Simulation summary

Sr₃Ca₃SnS₈ in R3̄m, no. 166
functional: rev-vdW-DF2
theoretical energy gap between occupied and unoccupied states: 0.910 eV

Ga₅Al₃N₇P in P3m1, no. 156
functional: HSE03
theoretical energy gap between occupied and unoccupied states: 0.000 eV

K₂Cd₃SnP₄ in P1, no. 1
functional: optB86b-vdW
theoretical energy gap between occupied and unoccupied states: 0.000 eV

FeC₆N₆H₈O₂ in C2/m, no. 12, S_O, 1/4 substitution
functional: HISS
theoretical energy gap between occupied and unoccupied states: 4.474 eV
total magnetic moment per cell: 8 μ_B
largest atomic spin magnetic moment: 3.650 μ_B

Ti₆Al₂O in Fm3̄m, no. 225, Vac_Al⁰, 36 atoms/cell
functional: LC-ωPBE
theoretical energy gap between occupied and unoccupied states: 0.000 eV
largest atomic spin magnetic moment: 0.738 μ_B

BaSn₂O₃ in C2, no. 5, Snᵢ⁰, 36 atoms/cell
functional: DD-r²SCANH+SOC
theoretical energy gap between occupied and unoccupied states: 1.300 eV

InGaSe₂ in P6̄m2, no. 187, Sn_Ga (next to 1 In and 3 Se), 1/12 substitution
functional: r²SCAN+D3(BJ)
theoretical energy gap between occupied and unoccupied states: 0.000 eV

InGaSSe in C2/m, no. 12, Pb_Ga, 1/6 substitution
functional: r²SCANh
theoretical energy gap between occupied and unoccupied states: 0.685 eV
total magnetic moment per cell: 1 μ_B
largest atomic spin magnetic moment: 0.195 μ_B

rhombohedral BaBiO3 in R-3, Mg substituting for Bi (site 1 of 2), 12.5% Mg
functional: r2SCAN
theoretical energy gap between occupied and unoccupied states: 0.000 eV

Ge15Si in P1, neutral Ge vacancy (site 8 of 15), 32-atom cell
functional: optB86b-vdW
theoretical energy gap between occupied and unoccupied states: 0.000 eV

Hf₂SnS₃Se₃ in P3m1, no. 156, Pb_Sn, 1/4 substitution
functional: PBEsol
theoretical energy gap between occupied and unoccupied states: 0.000 eV

CrZnSF₅ in P1, no. 1, Al_Zn (4-fold site), 1/4 substitution
functional: PBEsol
theoretical energy gap between occupied and unoccupied states: 0.360 eV

SiGe in R3, neutral Ge vacancy (next to 2 Ge and 2 Si), 32-atom cell
functional: HSE06
theoretical energy gap between occupied and unoccupied states: 0.000 eV

KCu3Se2 in C2/m, Mg substituting for Cu (9-fold site), 1 in 18
functional: PBEsol
theoretical energy gap between occupied and unoccupied states: 0.000 eV

ilmenite-type ZnSiO₃ in R3̄, no. 148, Co_Si, 1/14 substitution
functional: PBEsol
theoretical energy gap between occupied and unoccupied states: 0.000 eV

Si₄Ge₃Sn in C2, no. 5, Pb_Sn, 1/6 substitution
functional: r2SCAN
theoretical energy gap between occupied and unoccupied states: 0.000 eV